Computed values

Al$_2$Cu$_{12}$MgLi in Imm2, No. 44, +1.6% (010) biaxial strain, out-of-plane dimension fixed | PET-OMat-S (machine-learned potential) | strain energy: 5.144 meV per atom | mean biaxial stress (tension positive): 4.018 GPa
In6N4PAs in P3m1, +2% biaxial strain in the (0001) plane | PET-OMAD-S (machine-learned potential) | strain energy: 7.049 meV per atom | mean biaxial stress (tension positive): 2.962 GPa
FeMn$_2$As in F-43m, No. 216, uniaxial [111] strain of +0.5% | SevenNet-0 (machine-learned potential) | strain energy: 0.111 meV per atom | σ (uniaxial, tension positive): 0.607 GPa
Zn$_5$Ag in Cmmm, No. 65, uniaxial ε_[010] = -2.25%, ε$_⊥$ = 0 | MACE-MPA-0 (machine-learned potential) | strain energy: 2.476 meV per atom | σ (uniaxial, tension positive): -2.350 GPa
CuSr$_2$O$_3$ in Immm, No. 71, +3% (100) biaxial strain, out-of-plane dimension fixed | SevenNet-0 (machine-learned potential) | strain energy: 19.91 meV per atom | mean biaxial stress (tension positive): 6.598 GPa
CoHf$_2$Si$_2$ in C2/m, No. 12, +3% (001) biaxial strain, out-of-plane dimension fixed | SevenNet-0 (machine-learned potential) | strain energy: 29.82 meV per atom | mean biaxial stress (tension positive): 9.454 GPa
Nb$_3$ScYC$_4$ in Cm, No. 8, (001) biaxial strain, ε = +1.2% | PET-OMAD-S (machine-learned potential) | strain energy: 4.831 meV per atom | mean biaxial stress (tension positive): 4.718 GPa
NiAs-type BaO in P63/mmc, -2.4% biaxial strain in the (11-20) plane, other dimensions held | CHGNet 0.3.0+D3(BJ) (machine-learned potential) | strain energy: 12.79 meV per atom | mean biaxial stress (tension positive): -4.229 GPa